First-principles data

We ran PBEsol ΔSCF on r2SCAN+rVV10 geometries on a surface O atom (bonded to Si, and to Si of the adsorbate; 0.3 Å below the adsorbate-free surface's top heavy atom) beside the adsorbed product of the step O-SiHMe(OEt)* + O3 → O-SiMe(OEt)(OOOH)* (earlier: SiHMe(OEt)2 binds at O-H and loses OEt as EtOH) on α-cristobalite SiO2(101) surface with 4.9 single silanol groups per nm² (coverage 0.61 per nm²) (remark: its lab check passed, but had no case like this; the product may have lower forms) and found that its core-level O 1s binding energy (from the vacuum level of the adsorbate-free surface, calibrated to one measured line) is 538.05 eV and its core-level O 1s binding-energy shift (relative to the substrate's own line) is 0.11 eV.